DFT results

Crystal, Space group, Case, Theory, Computed band gap [eV], measured
B1 PbS, -, -, GGA-PBEsol, 0.19, band gap = 0.4 eV (298 K)
Bi₂SeO₆(110) surface, "Ccce, #68", 5.3 Å thick film, GGA-PBEsol, 2.91, -